## unsupported 5-cation-layer (111) slab cleaved from ferroelectric o-HfO2 (Pca21), Ps along c, 2 × (OH⁻ on the + face, H⁺ on the − face) adsorbed per cell of area 45 Å²
r2SCAN+rVV10 results
remark: not checked against measurements
⟨q_Bader⟩ of cations in cation layer 1 (numbered from the surface that P points to): 2.63 e
⟨q_Bader⟩ of cations in cation layer 2 (numbered from the surface that P points to): 2.66 e
⟨q_Bader⟩ of cations in cation layer 3 (numbered from the surface that P points to): 2.66 e
⟨q_Bader⟩ of cations in cation layer 4 (numbered from the surface that P points to): 2.66 e
⟨q_Bader⟩ of cations in cation layer 5 (numbered from the surface that P points to): 2.63 e

## unsupported 5-cation-layer (111) slab cleaved from ferroelectric o-ZrO2 (Pca21), polar axis: c, biaxial strain: -1.5%, adsorbates: none
r2SCAN+rVV10 results
remark: not checked against measurements
⟨q_Bader⟩ of cations in cation layer 1 (numbered from the surface that P points to): 2.65 e
⟨q_Bader⟩ of cations in cation layer 2 (numbered from the surface that P points to): 2.68 e
⟨q_Bader⟩ of cations in cation layer 3 (numbered from the surface that P points to): 2.68 e
⟨q_Bader⟩ of cations in cation layer 4 (numbered from the surface that P points to): 2.68 e
⟨q_Bader⟩ of cations in cation layer 5 (numbered from the surface that P points to): 2.65 e